Calculated properties

SnIn₃Au₂Pd [#2] by r2SCAN meta-GGA (remark: doubtful: it includes the strain energy of another functional's geometry) -> E_mix (ref. PdAu₂Sn₄ and PdAu₂In₄, both C2/m) -5.995 meV atom⁻¹